tetragonal Au3Mn in P4/mmm by r2SCAN + SOC → Mn orbital moment for magnetization along the c axis 0.007 Bohr magnetons, Mn orbital moment for magnetization along the b axis -0.002 Bohr magnetons